First-principles data

ZnO, O vacancy paired with substitutional Cu on the Zn site, charge 0, spin 1/2, about Cs symmetry, nucleus: Zn with 3 O at 2.01 Å, 3.03 Å from the atom with the most spin, mean of 2 alike | PBEsol on HSE06 geometries (remark: this charge is never the stable one; not a gapped ground state in this method) | eQV_zz/h (⁶⁷Zn): 9.04 MHz | integrated spin magnetization in the atom's Voronoi volume: 0.040 electrons